Computed values

[r²SCAN+D3(BJ)] Mo3Re2S7Te3 [Cm]: mean spacing of the layers = 6.510 Å
[r²SCAN+D3(BJ)] HfTiTe4 [P2/m]: mean spacing of the layers = 6.638 Å
[r²SCAN+D3(BJ)] Hg4TeSO8 [P2]: mean spacing of the layers = 4.565 Å
[HSE06+D3] In6Ga2TeSe7 [Cm]: mean spacing of the layers = 8.576 Å
[r²SCAN+D3(BJ)] PtInF6 [C2/m]: mean spacing of the layers = 4.126 Å
[r²SCAN+rVV10] CoSI [C2/m]: mean spacing of the layers = 6.077 Å
[r²SCAN+rVV10] GeSb2SeTe3 [Pm]: mean spacing of the layers = 13.84 Å
[r²SCAN+D3(BJ)] Pt3TeS5 [Cm]: mean spacing of the layers = 5.234 Å
[r²SCAN+rVV10] FeCoTe4 [P2/m]: mean spacing of the layers = 5.648 Å
[HSE06+D3] Hf2ZrTiS8 [Pm]: mean spacing of the layers = 5.977 Å
[r²SCAN+D3(BJ)] Mo4ReS8Se2 [Cm]: mean spacing of the layers = 6.197 Å
[r²SCAN+D3(BJ)] Nb2Sn3S6Se4 [Cm]: mean spacing of the layers = 5.932 Å
[r²SCAN+D3(BJ)] InSb3STe5 [Cm]: mean spacing of the layers = 10.12 Å
[HSE06+D3] TiMo2S3Se3 [Cm]: mean spacing of the layers = 6.306 Å
[rev-vdW-DF2] VTe3 [P2_1/m]: mean spacing of the layers = 9.611 Å
[r²SCAN+D3(BJ)] Hf2TaSe4Te2 [C2/m]: mean spacing of the layers = 6.556 Å
[HSE06+D3] ZrTeS4 [C2/m]: mean spacing of the layers = 5.989 Å
[HSE06+D3] ZrWMoS6 [Cm]: mean spacing of the layers = 6.216 Å
[r²SCAN+rVV10] GeSeTe [P2_1/m]: mean spacing of the layers = 5.124 Å
[r²SCAN+D3(BJ)] HfZrVS6 [Cm]: mean spacing of the layers = 5.785 Å
[r²SCAN+rVV10] TlCdFBr2 [P2_1/m]: mean spacing of the layers = 6.747 Å
[HSE06+D3] MgSb2F8 [C2/m]: mean spacing of the layers = 4.917 Å
[HSE06+D3] ZrSn2S4Se2 [C2/m]: mean spacing of the layers = 6.192 Å
[HSE06+D3] TiSnS3Se [Pm]: mean spacing of the layers = 6.078 Å
[HSE06+D3] TiSnPt2Se8 [Cm]: mean spacing of the layers = 6.139 Å
[r²SCAN+D3(BJ)] H2P2ZrO6 [P-3], two-dimensional crystal, 2L (remark: doubtful): mean spacing of the layers = 5.475 Å
[r²SCAN+D3(BJ)] gallium monosulfide (GaS) [C2/m]: mean spacing of the layers = 6.779 Å
[r²SCAN+D3(BJ)] MoReS4 [Pm]: mean spacing of the layers = 6.112 Å
[r²SCAN+D3(BJ)] ordered W0.5Mo0.5S2 [Cm]: mean spacing of the layers = 6.159 Å
[HSE06+D3] Sn2TeSe6 [C2/m]: mean spacing of the layers = 6.402 Å
[r²SCAN+D3(BJ)] MoReS3Se [P2/m]: mean spacing of the layers = 6.234 Å
[r²SCAN+D3(BJ)] ScSb3Se4Te2 [Cm]: mean spacing of the layers = 9.804 Å